| crystal | symmetry | method | bulk modulus B_0 [GPa] |
|---|---|---|---|
| MoZrW2C4 | P2/m | PET-OMAD-S (machine-learned potential) | 312 |
| Nb3Mo3PbGe | R3 | DFT (r2SCAN) | 204 |
| CrRh6Au | P4/mmm | DFT-PBEsol | 270 |
| AlGeTaO6 | P42nm | DFT (r2SCAN) | 246 |